Within PBE+D3(BJ), an isolated sheet of monoclinic Mo3S4Te2 (space group #8) (1 layer thick) is found to have a calculated min. direct gap of 1.591 eV. Within r2SCAN, monoclinic ScInTa2O8 (space group #8) (remark: doubtful) is found to have a harmonic average of the effective mass of holes over crystal directions of 2.381 mₑ. An isolated sheet of monoclinic ordered Hf0.5Zr0.5S2 (space group #12) (1 layer thick) was studied in LDA, where its electron affinity χ equals 5.55 eV. Within MACE-MPA-0 (machine-learned potential), orthorhombic NbW2Mo2 (space group #69) is found to have a K0 of 311 GPa. Within PBE, the (100) face of monoclinic ordered W0.5Mo0.5Si2 (space group #12) (film 8.1 angstroms in thickness) (remark: doubtful: it includes the strain energy of another functional's geometry) is found to have a γ_surf of 2.37 J/m2. Within PBE+D3(BJ), In substituting for Sn in SnGeSe4 (space group P-3m1) (1 in 4) (remark: doubtful) is found to have a DOS within ~0.4 eV of EF of 0.368 states/eV per atom. Within PBE, the (100) face of MnP-type PdSi (film 5.6 angstroms in thickness) (remark: doubtful: it includes the strain energy of another functional's geometry) is found to have a γ_surf of 1.45 J/m2. The (110) face of tetragonal TiTaO4 (space group #109) (film 7.1 angstroms in thickness) was studied in PW91 (remark: doubtful: it includes the strain energy of another functional's geometry), where its γ_surf equals 0.91 J/m2. willemite-II Si3N4 (space group I-43d) was studied in r2SCAN, where its calculated largest Eg near the Fermi energy equals 4.794 eV and its calculated highest occupied to lowest unoccupied eigenvalue gap equals 4.794 eV. Experimentally, Si3N4 (c (cubic), Fd-3m) has a band gap of 4.8 eV. An antimony-on-manganese substitution (SbMn) in tetragonal Sc2MnSe4 (space group #141) (site fraction 1/4) was studied in LDA (remark: doubtful: the moment doesn't fit the electron count, so bands are partly filled on this k-mesh), where its total magnetization of the cell equals 14.34 μB and its maximum site-projected spin moment equals 4.307 μB. Within HSE06@PBE, a nitrogen-on-carbon substitution (NC) in monoclinic Si2CO6 (space group #5) (site fraction 1/6) (remark: doubtful) is found to have a calculated largest Eg near the Fermi energy of 2.787 eV. Within rSCAN, monoclinic Ga2Al3As2Sb2P (space group #8) (remark: doubtful: it includes the strain energy of another functional's geometry) is found to have an E_mix (ref. Ga2Al3As2Sb3 and Ga2Al3As2P3, both Cm) of 24.96 meV/atom. A gallium-on-silicon substitution (GaSi) (site 2 of 2) in trigonal SnSi2Ge3 (space group #156) (site fraction 1/8) was studied in vdW-DF2, where its DOS within ~0.4 eV of EF equals 0.119 states/eV per atom. Within PBEsol, CdCoO2 (space group R-3m) is found to have a ΔHf of -0.74 eV per atom. Within LDA, orthorhombic Pd4Ni2Ge3 (space group #38) is found to have a ΔHf of -0.50 eV per atom. Within PBEsol, rutile HfO2 is found to have a harmonic average of the effective mass of holes over crystal directions of 1.988 mₑ. Within PBE+D3(BJ), a sheet of 1T-SnSe2 (space group P-3m1) (5 layers) is found to have a cleaving energy of 0.38 J/m2. Within PBE, the (110) face of tetragonal BeZnSe2 (space group #122) (film 3.9 angstroms in thickness) is found to have a γ_surf of 0.28 J/m2. The (010) surface of GeSiP2 (space group Cm) (8.6 Å film) was studied in r2SCAN, where its DOS within ~0.2 eV of EF equals 0.234 states/eV per atom. Within PBEsol, tetragonal Ba2TiNbO6 (space group #123) is found to have an average volume per atom of 13.0 Å3/atom. Within LDA, a neutral germanium self-interstitial (Ge(i)) in monoclinic ordered Ge0.5Si2.5N4 (space group #6) (supercell size: 28 atoms, reference: pure elements) (remark: doubtful: it includes the strain energy of another functional's geometry) is found to have a ΔEf of 4.95 eV. Within PBEsol, monoclinic K2Na2H4Se3S (space group #8) (remark: doubtful: it includes the strain energy of another functional's geometry) is found to have an E_mix (ref. KNaH2S2 and KNaH2Se2, both Pm) of 1.223 meV/atom. tetragonal Hf2Ge (space group #140) (-2% biaxial strain in the (001) plane) was studied in PBE, where its a-axis length equals 6.499 Å and its c-axis length equals 5.378 Å. In experiments on unstrained Hf2Ge (CuAl2 type, I4/mcm), a = 6.574, c = 5.361 Å. trigonal Ge2As2Te5 (space group #164) was studied in RPBE, where its calculated largest Eg near the Fermi energy equals 0.308 eV and its calculated highest occupied to lowest unoccupied eigenvalue gap equals 0.308 eV.